Task: estimate the GGA-PBEsol result for YPt2Al2 in I4/mmm (wavelength: 633, thickness: 10).
Answer: mean absorption of a small sphere in water from 400 to 700 nm 27.6 μm² per μm³, mean absorption of a small sphere in water from 700 to 1350 nm 4.0 μm² per μm³ and mean ε2 of the transitions between bands from 800 to 2500 nm 36.1